Calculated properties

compound	space group	theory	bulk modulus [GPa]
SrS3	P-421m	r2SCAN	43